Computed values

We ran ωB97X-D3(BJ) on the gas-phase ligand exchange MoO2(acac)2 + SiH2I2 → MoO2(acac)I + SiH2IOC(CH3)(CHC(CH3)(O)) (acac: acetylacetonate) and found that its new Mo–I bond length in the first product is 2.65 Å, its Mayer bond order of the new Mo-I bond in the first product is 1.09, its Mo Hirshfeld charge (first product) is 0.87 e, its Si-O distance (new bond, second product) is 1.72 Å, its Mayer's bond order for the new silicon-oxygen bond in the second-listed product is 1.44 and its Hirshfeld atomic charge of Si in the second reaction product is 0.33 e.